Computed values

According to r2SCAN with HSE06 band edges, substitutional sodium on the calcium site in rock-salt calcium sulfide [Fm-3m] (remark: further charges may be stable) has a number of unpaired electrons in the 0 charge state of 1 and a number of unpaired electrons in the -1 charge state of 0.00.
At the r2SCAN with HSE06 band edges level, hydrogen in an interstitial position in beta-niobium oxynitride (growth conditions giving the lowest defect formation energy) shows a formation energy (charge +1, Fermi level at VBM) of -0.81 eV, a formation energy (charge 0, Fermi level at VBM) of 1.94 eV and a formation energy (charge -1, Fermi level at VBM) of 4.69 eV.
At the DFT-HSE06 level, Cr migration by the interstitial mechanism in Si3N4 [P63/m] (β-phase, charge +1, unpaired electrons: 5) shows a migration barrier E<sub>m</sub> in the [0 0 1] direction of 0.11 eV.
At the DFT-r2SCAN level, C on O's site next to Mg on Ga's site in beta-Ga2O3 [C2/m] (remark: the host may rearrange around C_O–Mg_Ga(+3)) shows a (3+/2+) defect level above the top of the valence band of 1.41 eV.
According to DFT-HSE06, a vacant titanium site in ilmenite-type TiSnO<sub>3</sub> (remark: further charges may be stable) has a (3-/4-) defect level above the top of the valence band of 0.23 eV and a (3-/4-) defect level below the bottom of the conduction band of 1.66 eV.
At the r2SCAN+rVV10 with HSE06 band edges level, Hg vacancy in MgHgTe2 [I-42d] (in the growth that favours it most) (remark: further charges may be stable) shows a formation energy (charge +4, Fermi level at VBM) of 1.96 eV, a formation energy (charge +3, Fermi level at VBM) of 1.57 eV, a formation energy (charge +2, Fermi level at VBM) of 1.50 eV, a formation energy (charge 0, Fermi level at VBM) of 2.00 eV, a formation energy (charge -1, Fermi level at VBM) of 2.27 eV and a formation energy (charge -2, Fermi level at VBM) of 2.94 eV.
At the r2SCAN+rVV10 level, a self-trapped hole (STH) in In<sub>2</sub>AsP [P-4m2] (remark: no self-trapped carrier was found) shows an E<sub>trap</sub> of 0.00 eV.
According to DFT-r2SCAN, AgCuNi2F8 [Cmmm] has a minimum copper–fluorine bond distance d<sub>min</sub> of 1.93 Å, a minimum nickel–fluorine bond distance d<sub>min</sub> of 1.96 Å and a minimum silver–fluorine bond distance d<sub>min</sub> of 2.18 Å.
According to r2SCAN+rVV10 with HSE06 band edges, a vacant iodine site in K<sub>3</sub>OI [Pm-3m] has a PL FWHM (300 K, electron capture, initial charge +1) of 0.45 eV.
According to DFT-r2SCAN, La on Zr's site next to Mg on Zr's site in monoclinic ZrO2 [P21/c] (remark: the host may rearrange around La_Zr–Mg_Zr(0); the host may rearrange around La_Zr–Mg_Zr(-1)) has a (0/-) defect level above the top of the valence band of 0.36 eV.
According to r2SCAN+rVV10 with HSE06 band edges, Mg on Sn's site in SnO [Pmn21] (in the growth that favours it most) has an E<sub>form</sub> (E<sub>F</sub> at midgap) of 1.33 eV.
According to DFT-r2SCAN, the (111) surface of PdU2S4 [Fdd2] (ending in half a plane of U over PdS, from the bulk band edges) has a VBM depth below vacuum of 3.68 eV.
According to DFT-r2SCAN, a (011)-oriented IrIn<sub>2</sub> surface [Fddd] (outermost layer In, subsurface Ir) has a work function of 4.33 eV.
At the r2SCAN with HSE06 band edges level, substitutional magnesium on the gallium site in InGaO<sub>3</sub> II shows a ZPL energy for electron capture by the 0 charge state of 2.02 eV, an E<sub>rel</sub> (e⁻ capture at q = 0) of 0.93 eV, a ⟨ħω⟩ (e⁻ capture, initial q = 0) of 56 meV, a lower bound on the Huang–Rhys factor S for electron capture in charge state 0 of 16.5, a classical energy barrier to non-radiative electron capture by the defect in charge state 0 of 0.32 eV and a PL peak position for radiative electron capture by the 0 charge state of 1.09 eV.
According to r2SCAN+rVV10 with HSE06 band edges, a vacant sulfur site in Cd<sub>2</sub>SeS [P-4m2] (growth conditions giving the lowest defect formation energy) has an E<sub>form</sub> (E<sub>F</sub> at midgap) of 1.09 eV.
According to r2SCAN+rVV10 with HSE06 band edges, substitutional nitrogen on the selenium site in Ge<sub>4</sub>SeS<sub>3</sub> [P-1] (growth conditions giving the lowest defect formation energy) (remark: further charges may be stable) has a formation energy (charge +1, Fermi level at VBM) of 2.39 eV, a formation energy (charge 0, Fermi level at VBM) of 2.23 eV and a formation energy (charge -1, Fermi level at VBM) of 2.42 eV.